* orthorhombic Zr3PbC (Cmcm), (010) surface: r²SCAN E_surf 1.44 J/m2